Ti2PdZn5 (I4/mmm) was studied in DFT (r2SCAN), where its volume equals 14.6 Å³ per atom.
the Sc-Pt-Zn compound ScPt2Zn (Pmmn, #59) was studied in DFT (r2SCAN), where its volume equals 15.8 Å³ per atom.
Within r2SCAN+rVV10, potassium strontium tantalum selenide (KSrTaSe4) (P2_1/m, #11) is found to have a volume of 31.1 Å³ per atom.
Within DFT (r2SCAN), the Sr-Fe-Sn compound SrFe4Sn6 (Fmm2, #42) is found to have a volume of 21.5 Å³ per atom.